Ru(0001) surface carrying 1.3 adsorbed chlorine atoms per nm², with no termination before adsorption, removal of one surface atom as Ru(g), periodic surface cell, 0.76 nm² in area by r²SCAN+rVV10 (remark: not checked against measurements; an upper bound) => energy cost of removal at the easiest site found, with any ligands abstracted from the surface 8.32 eV
Si2ON2 (Cmc21), Cr on Si's site by DFT (r2SCAN) => Bader charge on Cr for defect charge state q = +2 2.02 e, Bader charge on Cr for defect charge state q = +1 1.96 e, Bader charge on Cr for defect charge state q = 0 1.88 e, Bader charge on Cr for defect charge state q = -1 1.71 e, Bader charge on Cr for defect charge state q = -2 1.38 e, Bader charge on Cr for defect charge state q = -3 1.36 e
gas-phase reaction HfF3Cl → HfF3 + Cl by a collision-limit estimate on r²SCAN-D4//PBE0-D3(BJ) (remark: not checked against measurements) => common logarithm of an upper bound on the high-pressure-limit rate constant in s⁻¹ at 200 °C -39.6, common logarithm of an upper bound on the high-pressure-limit rate constant in s⁻¹ at 300 °C -29.9, common logarithm of an upper bound on the high-pressure-limit rate constant in s⁻¹ at 400 °C -23.0
amorphous SiO2 with 4.1 OH per nm², gain peak (mostly the antisymmetric Si-O stretch of O bonded to two Si) in the infrared difference spectrum (after less before, reacting groups only, field normal to the surface, 20 cm-1 line width) of the step O-H* + Si2Cl6 → O-Si(SiCl3)Cl2* + HCl (SiCl3 = trichlorosilyl), 1.5 nm² cell by r²SCAN+rVV10 (remark: not checked against measurements; one small patch, and a learned potential made the glass; the product may have lower forms) => height-matched single-line IR intensity gained per simulation cell 330 km/mol
SiH$_2$I$_2$(a) → SiH$_2$I(a) + I(a) on the Si-terminated (112) face of the tetragonal polymorph of WSi$_2$ by harmonic transition-state theory on RPBE//rev-vdW-DF2 (remark: the reactant is unbound in this method, so this means little) => log10 k$_f$(200 °C) in s⁻¹ 9.4, log10 k$_f$(300 °C) in s⁻¹ 9.9, log10 k$_f$(400 °C) in s⁻¹ 10.3
gaseous SnF(OH), name: fluoro(hydroxo)tin by binary-encounter-Bethe (BEB) theory on Hartree-Fock orbitals with an ωB97M-V threshold (remark: not checked against measurements) => ⟨σ$_{ion}$ v⟩ for Maxwellian electrons at kT_e = 2 eV 1.1e-16 m³/s, ⟨σ$_{ion}$ v⟩ for Maxwellian electrons at kT_e = 3 eV 9.7e-16 m³/s, ⟨σ$_{ion}$ v⟩ for Maxwellian electrons at kT_e = 5 eV 6.8e-15 m³/s, ⟨σ$_{ion}$ v⟩ for Maxwellian electrons at kT_e = 10 eV 3.8e-14 m³/s
α-Ga2O3 (R-3c), Sb on Ga's site, charge +2, no free-carrier scattering, 1e20 defects/cm³, 300 K, relaxation-time approximation by HSE06 (partly with r²SCAN force constants) + T-matrix and Boltzmann transport (remark: the same calculation in r2SCAN missed its lab check on dopants that give free carriers; the defect's scattering is probably a little low) => ν at 50% cumulative κ$_L$ 2.5 THz, phonon MFP Λ at κ$_{cum}$/κ$_L$ = 50% 60 nm
hydroxylated m-ZrO$_2$($\bar{1}$11) at a bridging OH coverage of 4.5 nm⁻², O atom (in C3H5O2; bonded to C, and to Zr of the surface) of reacted EtCOOH (split into C3H5O2 (on Zr) and H (on O)), coverage 0.75 × 10¹⁴ cm⁻² by r²SCAN ΔSCF on r²SCAN+rVV10 geometries (remark: not checked against measurements; other products may be lower) => core-level O 1s binding-energy shift (relative to O bonded to C in gaseous EtCOOH) -1.90 eV, initial-state part of the O 1s shift (relative to O bonded to C in gaseous EtCOOH) -0.02 eV, final-state (screening) part of the O 1s shift (relative to O bonded to C in gaseous EtCOOH) -1.88 eV
amorphous mixed oxide of indium, gallium and zinc in the atomic proportions 1:3:2, Ga atom (bonded to 4 O; to 5 O without the defect; 2.24 Å from the defect) at an O vacancy holding one H (charge +1; as H on metal; the missing O was bonded to 3 Ga and 1 Zn; nearest metals Ga at 1.8 Å, Ga at 2.2 Å, Ga at 2.3 Å, Zn at 2.3 Å and Ga at 2.9 Å) by HSE06 on r²SCAN geometries (remark: such values missed their lab check; a learned potential made the glass) => ⁷¹Ga QCC (C_Q) -19.8 MHz
monoclinic HfO$_2$, Mo$_{Hf}$, charge -3, spin 1/2, about C1 symmetry, nucleus: O with 2 Hf at 1.99 to 2.08 Å and 1 Mo at 2.21 Å, 2.21 Å from the atom with the most spin by PBEsol on HSE06 geometries (remark: this charge is never the stable one) => Fermi contact hyperfine coupling a$_{iso}$ of ¹⁷O 1.65 MHz, electron–nuclear dipolar coupling constant T for ¹⁷O (A∥ = A$_{iso}$ + 2T) -1.39 MHz, eQV_zz/h at the ¹⁷O nucleus -2.01 MHz, net unpaired spin inside the atomic Voronoi polyhedron 0.018 electrons
cubic Sc2O3 (Ia-3), vacancy of O, charge 0, atom: Sc with 5 O at 2.07 to 2.15 Å, 2.2 Å from the defect by HSE06 ΔSCF on r²SCAN geometries (remark: such values missed their lab check, which had only other elements) => ΔE$_B$(Sc 2p) relative to the same site in the perfect lattice -1.55 eV, Sc 2p core-level shift with respect to the site-averaged pristine bulk value -1.58 eV
amorphous form of InGaZnO$_4$, Ga atom (bonded to 5 O; 3.38 Å from the defect) at an O vacancy holding two H (charge 0; as two H on metals; the missing O was bonded to 2 In and 1 Zn; nearest metals In at 2.0 Å, In at 2.4 Å, Zn at 3.2 Å, Ga at 3.3 Å and Ga at 3.6 Å) by LAK on r²SCAN geometries (remark: such values missed their lab check; a learned potential made the glass; the sign means little, as η is near 1) => ⁷¹Ga QCC (C_Q) -17.8 MHz
Pca2₁ ZrO$_2$ with Lu on 12.5% and Nb on 12.5% of the cation sites, stress-free cell, one SQS of composition Zr$_{24}$Lu$_4$Nb$_4$O$_{64}$, uniform +P to -P reversal, polar ↔ spacer layers by DFT-PBEsol (remark: not checked against measurements) => E$_{reversed}$ − E$_{initial}$ (dopants fixed in place) -3.2 meV per formula unit, P$_{sp}$ (half the switching charge along c) 54.1 μC/cm2
wurtzite GaN containing 41.7 at.% scandium relative to total cations, (0001) layer biaxially strained by +2%, one quasi-random Ga$_{28}$Sc$_{20}$N$_{48}$ structure, one polar domain by r²SCAN+rVV10 (remark: not checked against measurements) => piezoelectric tensor element e33 2.90 C/m2, piezoelectric tensor element e31 -0.52 C/m2, piezoelectric tensor element e15 -0.13 C/m2, clamped-film piezoelectric coefficient e$_{31}$,f -2.85 C/m2
gas-phase reaction AlH2(iPr) → AlH3 + propene by transition-state theory on ωB97M-V//PBE0-D3(BJ) (remark: not checked against measurements) => base-10 logarithm of the high-pressure limiting rate constant (in s⁻¹) at 200 °C -0.3, base-10 logarithm of the high-pressure limiting rate constant (in s⁻¹) at 300 °C 2.0, base-10 logarithm of the high-pressure limiting rate constant (in s⁻¹) at 400 °C 3.6
a-Si$_3$N$_4$ surface bearing 4.3 NH$_2$ groups and 4.3 NH groups per nm², reaction C6H5S* + H2 → PhSH + H* at a full inhibitor layer of benzenethiol (bound by PhSH + NH2* → C6H5S* + NH3; 3.4 per nm²), 1.16 nm² of surface per supercell by r²SCAN+rVV10 (remark: its edge-sharing tetrahedra may be unusually reactive; one patch of a glass that a learned potential made; the slab has a lower form) => product-state length of the newly formed H–Si bond 1.48 Å
Zr at the coincidence interface between Cu(111) and bcc Ta(110), interfacial solute density of one atom per 0.78 nm², 14:10 surface cells in coincidence at 10.2°, tantalum layer strained by 3.1% and -2.7% by DFT-PBEsol (remark: not checked against measurements; an idealized interface, with no sites tried inside the Ta) => minimum segregation energy over all sites, relative to a substitutional site in bulk Cu (negative if bound) -0.43 eV
Ta((CH3)3CN)(N(CH3)2)2(NH) adsorbed on N-terminated ε-TaN(10-11) by RPBE//rev-vdW-DF2 (remark: the same calculation in rev-vdW-DF2 missed its lab check) => formation energy w.r.t. Ta(s) + CH$_4$(g) + NH$_3$(g) + H$_2$(g) 5.45 eV
adsorbed NH$_2$NH on Mo(110) with preadsorbed Cl at 5.3 atoms/nm², slab area 1.12 × 10⁻¹⁴ cm² per cell by RPBE//rev-vdW-DF2 (remark: the same calculation in rev-vdW-DF2 missed its lab check on clean surfaces; the layer rearranges into a higher form than its reference, and a lower one may exist) => formation energy w.r.t. NH$_3$(g) + H$_2$(g) 1.12 eV, weakening of adsorption relative to the clean surface (positive if weaker) 0.56 eV
free-standing (111) slab of polar orthorhombic (Pca21) Hf$_{0.5}$Zr$_{0.5}$O$_2$ with 5 cation layers, polar axis c, Hf and Zr in alternate planes, at -3% biaxial strain, with 1 × (OH⁻ added on the positive face and H⁺ added on the negative face) per 43 Å² cell by one-shot HSE06 on r²SCAN+rVV10 orbitals and geometries (remark: not checked against measurements; rough, as the bare film leaves this phase) => reaction energy ΔE per +/− charge pair deposited on the surfaces of the adsorbate-free slab, with H$_2$O as reactant (negative if downhill) -1.457 eV
AlSb (F$\bar{4}$3m, #216), magnesium replacing aluminum at the intrinsic stacking fault on the (111) plane, charge state -1 by HSE06 on r²SCAN geometries (VASP) (remark: not checked against measurements; uncertain by about 0.005 eV from the potential step across the fault) => dopant segregation energy at the site closest to the fault plane, taken from the side of the polar fault with the lower dopant energy, negative values meaning segregation is favored -0.025 eV
Mg interstitial in a-Ti$_{42}$Si$_8$N$_{50}$, starting positions at the largest voids, after relaxation, mean over sites by PBEsol on r²SCAN geometries (remark: the same calculation in r2SCAN missed its lab check; a learned potential made the glass; single hops understate the barrier to diffusion) => smallest single-jump activation barrier 1.41 eV, solution energy at the saddle point of the lowest-barrier hop, relative to bulk Mg 0.64 eV
additional B atom in a-Ta$_2$N, in one cell, at the highest saddle of the easiest endless path, with nearby atoms N 1.55, Ta 2.19, Ta 2.20, Ta 2.31, Ta 2.33, Ta 2.34, Ta 2.77 Å away, without zero-point energy by DFT (r2SCAN) (remark: not checked against measurements; an unconverged hop may be higher; for H in metallic glasses such barriers are mostly above the measured ones; a learned potential made the glass) => activation energy of permeation (per atom, from α-rhombohedral B) 1.67 eV, activation barrier for diffusion 2.78 eV
rutile TiO2 with 4 Al for Ti and 2 O vacancies in 12 formula units, lowest arrangement found, stress-free by DFT-PBEsol (remark: not checked against measurements) => energy relative to 0.667 rutile TiO2 + 0.167 corundum Al2O3 255.1 meV per formula unit